* gaseous GeHBr2⁺, singlet, cation of: dibromogermyl radical: ωB97X-D3(BJ) energy of zero-point vibrations 0.266 eV
* gaseous BCl2(Me-amd)⁻, doublet, anion of: dichloro(N,N'-dimethylacetamidinato)borane: ωB97X-D3(BJ) energy of zero-point vibrations 3.723 eV